Simulation summary

Calculations on (cyclopentadienyl)tris(dimethylamido)hafnium adsorbed on a full inhibitor layer of HCOOH (bound by HCOOH + OH* → CHO2* + H2O; 4.1 per nm²), less one molecule per cell, on OH-terminated amorphous SiO2 (4.1 OH nm⁻²) (1.45 nm² supercell) with ωB97M-V//r2SCAN+rVV10 (remark: not checked against measurements; one patch of a glass that a learned potential made; the slab has a lower form) yield a molecular adsorption energy (negative if bound) of -1.16 eV.
With optB88-vdW//r2SCAN+rVV10, we obtain for MoO2Cl2 adsorbed on a full inhibitor layer of hexanethiol (bound by HexSH → C6H13S* + ½ H2; 5.6 per nm²) on clean (100)-oriented TiN surface (1.78 nm² supercell) (remark: not checked against measurements; its electronic state is in doubt) a molecular adsorption energy (negative if bound) of -0.44 eV.
With rev-vdW-DF2//r2SCAN+rVV10, we obtain for HfI4 adsorbed on a full inhibitor layer of pyridine (bound by pyridine → C5H4N* + ½ H2; 4.7 per nm²) on clean (110) surface of tungsten (1.48 nm² supercell) (remark: not checked against measurements) a molecular adsorption energy (negative if bound) of -0.43 eV.
With rev-vdW-DF2//r2SCAN+rVV10, we obtain for bis(ethylcyclopentadienyl)ruthenium adsorbed on a full inhibitor layer of ethanol (bound by EtOH + OH* → C2H5O* + H2O; 5.9 per nm²), less one molecule per cell, on OH-terminated amorphous HfO2 (6.7 OH nm⁻²) (1.19 nm² supercell) (remark: not checked against measurements; one patch of a glass that a learned potential made) a molecular adsorption energy (negative if bound) of -0.79 eV.
With optB88-vdW//r2SCAN+rVV10, we obtain for MoCl5 adsorbed on a full inhibitor layer of methanesulfonic acid (bound by MeSO3H + NH2* → CH3SO3* + NH3; 3.4 per nm²) on amorphous Si3N4 with surface densities of 4.3 NH2 and 4.3 NH per nm² (1.16 nm² supercell) (remark: not checked against measurements; one patch of a glass that a learned potential made; the slab has a lower form) a molecular adsorption energy (negative if bound) of -0.89 eV.
Calculations on MoO2Cl2 adsorbed on a full inhibitor layer of butylphosphonic acid (bound by BuPO3H2 + OH* → PC4H10O3* + H2O; 4.5 per nm²) on hydroxylated (-111) surface of monoclinic ZrO2, with 4.5 bridging OH groups per nm² (1.33 nm² supercell) with optB88-vdW//r2SCAN+rVV10 (remark: not checked against measurements; the reference layer relaxed to a lower form) yield a molecular adsorption energy (negative if bound) of -0.66 eV.
With optB88-vdW//r2SCAN+rVV10, we obtain for MoO2Br2 adsorbed on Cu native-oxide surrogate, Cu2O(100) with 5.6 bridging OH per square nanometer (1.43 nm² supercell) (remark: not checked against measurements; an electron probably moves on adsorption; its electronic state is in doubt) a molecular adsorption energy (negative if bound) of -1.09 eV.
With optB88-vdW//r2SCAN+rVV10, we obtain for MoOCl4 adsorbed on a full inhibitor layer of butylphosphonic acid (bound by BuPO3H2 → PC4H10O3* + ½ H2; 5.9 per nm²) on clean (110) surface of molybdenum (1.54 nm² supercell) (remark: not checked against measurements; the adsorbed precursor is ionized, so this holds only at about one per cell) a molecular adsorption energy (negative if bound) of -1.84 eV.
Calculations on MoO2Cl2 adsorbed on a full inhibitor layer of acetic acid (bound by AcOH + OH* → C2H3O2* + H2O; 3.4 per nm²) on amorphous WO3 with 4.1 × 10¹⁴ OH/cm² (model of W native oxide) (1.46 nm² supercell) with HSE06-D3(BJ)//r2SCAN+rVV10 (remark: not checked against measurements; one patch of a glass that a learned potential made) yield a molecular adsorption energy (negative if bound) of -1.05 eV.
With rev-vdW-DF2//r2SCAN+rVV10, we obtain for tricarbonyl(2,3-dimethylbutadiene)ruthenium adsorbed on OH-covered wurtzite CoO(0001) (5.7 bridging OH/nm²) as a model for the native oxide on Co (1.40 nm² supercell) (remark: not checked against measurements; this method nearly closes the oxide's gap) a molecular adsorption energy (negative if bound) of -0.50 eV.
Calculations on butylphosphonic acid adsorbed on clean (001) surface of C54-type TiSi2 (1.57 nm² supercell) with rev-vdW-DF2//r2SCAN+rVV10 (remark: not checked against measurements; the slab has a lower form) yield a molecular adsorption energy (negative if bound) of -2.37 eV.
With ωB97M-V//r2SCAN+rVV10, we obtain for butanethiol adsorbed on hydroxylated wurtzite ZnO(0001), with 5.6 bridging OH per nm² (1.08 nm² cell) (remark: not checked against measurements; includes a rearrangement of the surface; the polar slab has an unscreened field) a molecular adsorption energy (negative if bound) of -0.86 eV.
Calculations on MoO2Cl2 adsorbed on a full inhibitor layer of CF3COOH (bound by CF3COOH + OH* → C2O2F3* + H2O; 3.6 per nm²) on amorphous Al2O3 with 7.2 OH per nm² (1.11 nm² cell) with ωB97M-V//r2SCAN+rVV10 (remark: not checked against measurements; one patch of a glass that a learned potential made; the slab has a lower form) yield a molecular adsorption energy (negative if bound) of -0.77 eV.
Calculations on BCl3 adsorbed on buckled-dimer p(2×2) phase of the clean (100) face of silicon (1.18 nm² supercell) with r2SCAN+rVV10 yield a molecular adsorption energy (negative if bound) of -1.00 eV.
With r2SCAN+rVV10, we obtain for tetrakis(dimethylamido)hafnium adsorbed on a full inhibitor layer of ethanethiol (bound by EtSH → C2H5S* + ½ H2; 6.1 per nm²) on bare Cu(111) (1.48 nm² cell) (remark: not checked against measurements) a molecular adsorption energy (negative if bound) of -0.51 eV.
With optB88-vdW//r2SCAN+rVV10, we obtain for tetrakis(dimethylamido)hafnium adsorbed on bare CoSi2(111) slab with a Si-Co-Si top trilayer (1.10 nm² supercell) (remark: not checked against measurements) a molecular adsorption energy (negative if bound) of -3.08 eV.